First-principles data

crystal	space group	system	experiment	theory	remark	result
Hf3Si2	P4/mbm	Pt substituting for Si, 1 in 12	-	vdW-DF2	-	substitution energy E_sub -0.25 eV
intermetallic VZnHgGa	Pmmm	-	-	r²SCAN+SOC	-	density of states within about 0.4 eV of the Fermi energy 0.454 states/eV per atom; formation energy referenced to the P4/mmm phases of VZn2Ga and VHg2Ga 11.48 meV/atom
AgNCO	P21/m	sheet, 2 layers	-	rVV10	-	electron effective mass 1.35 m_0
intermetallic Mg5ZnGa4	P4/mmm	-	-	r2SCAN	-	enthalpy of formation -0.10 eV/atom
ZrAuGe2	P4/nmm	(100) surface, 13.6 Å film	-	HSE06	-	computed band-gap energy 0.00 eV
silver aluminum selenide (AgAlSe2)	P3m1	(11-20)-oriented surface, 5.6 Å thick film	bulk AgAlSe2 (chalcopyrite, I-42d): band gap 2.55 eV	HSE06	doubtful: the cells may differ in a second way, such as a distortion that only some of them made, so their differences needn't come from the stated change	computed band-gap energy 2.49 eV
barium copper oxide (BaCu3O4)	Cmmm	Rb-on-Ba substitution (RbBa), substituted fraction x = 1/4	-	PBEsol	doubtful	substitution energy E_sub 2.91 eV
In5Ga3As5Sb3	Cm	neutral As-on-Sb antisite (site 1 of 3), 48-atom cell, from the pure elements	-	r²SCAN+SOC	doubtful: it includes the strain energy of another functional's geometry	E_form -0.55 eV
RhAsP	P1	neutral H interstitial, 36-atom cell	-	OFR2	-	computed largest gap near EF 0.205 eV; computed energy gap between occupied and unoccupied states 0.000 eV
intermetallic Rh2NiAl	Fm-3m	-	-	PBEsol	-	density of states within about 0.4 eV of the Fermi energy 1.073 states/eV per atom; spin polarization around the Fermi energy -40.35 %; largest single-site spin moment (m_max) 0.832 μ_B
PtAg2	P2/m	(100) surface, 13.9 Å film	-	HSE06	-	density of states within about 0.2 eV of the Fermi energy 0.306 states/eV per atom
barium copper phosphide (BaCu4P2)	R-3m	(10-11)-oriented surface, 6.9 Å thick film	-	r²SCAN+SOC	doubtful: the cells may differ in a second way, such as a distortion that only some of them made, so their differences needn't come from the stated change	density of states within about 0.2 eV of the Fermi energy 0.226 states/eV per atom